First-principles data

Calculations on Al2SbAs (P-4m2) (ordered, space group P222) with PBEsol yield a lattice parameter along the a axis of 4.191 angstrom, a lattice parameter c of 5.922 angstrom, a ρ of 4.002 g cm⁻³ and an average nearest-neighbor distance of 2.534 angstrom.
With PBEsol, we obtain for InGaAl2O6 (Cm) (-1% biaxial strain in the (010) plane) a lattice parameter along the a axis of 12.32 angstrom, a unit cell dimension b of 3.103 angstrom, a lattice parameter c of 5.780 angstrom, a ρ of 5.153 g cm⁻³, an average nearest-neighbor distance of 1.820 angstrom and a shortest Ga–X distance (X in the first shell) of 1.948 angstrom.
Measurements on HgSe (cubic, F-43m) find a density of 8.21 g/cm³ (298 K). With PBE+D3(BJ), we obtain for cinnabar-type HgSe a lattice parameter along the a axis of 4.285 angstrom, a lattice parameter c of 9.783 angstrom, a ρ of 8.953 g cm⁻³ and an average nearest-neighbor distance of 2.563 angstrom.
With PBE, we obtain for CdPbSeTe (R3m) (-1% equibiaxial strain in (0001)) a lattice parameter along the a axis of 4.309 angstrom, a lattice parameter c of 21.48 angstrom, a ρ of 7.589 g cm⁻³, an average nearest-neighbor distance of 2.989 angstrom, a shortest Se–X distance (X in the first shell) of 2.893 angstrom and a distance from Se to its farthest first-shell neighbor of 3.117 angstrom.